DFT results

[r2SCAN] boron sulfide [C2, monoclinic]: shear modulus = 1 GPa, Young's modulus = 3 GPa
[LDA] Ti5Sn [P-3m1, trigonal]: volume = 16.6 Å³ per atom
[r2SCAN] Ti3B2C2 [R-3m, rhombohedral]: net moment = 0.00 μB per atom
[r²SCAN+rVV10] lithium indium telluride [P-4m2, tetragonal]: energy of formation = -0.74 eV per atom
[r²SCAN+U] NiGaO3 [Pna2_1, orthorhombic]: volume = 9.8 Å³ per atom
[r2SCAN] Lu2FeCoC2 [P-4m2, tetragonal]: shear modulus = 71 GPa, Young's modulus = 181 GPa
[r²SCAN+U+rVV10] Bi2FeO5 [Pnnm, orthorhombic]: calculated band gap = 1.35 eV
[r²SCAN+rVV10] NaMoRe2O6 [P-1]: net moment = 0.00 μB per atom